According to DFT-LDA, the (010) surface of Pb2SSe (space group C2/m) (4.2 Å film) has an electron affinity of 3.5 eV.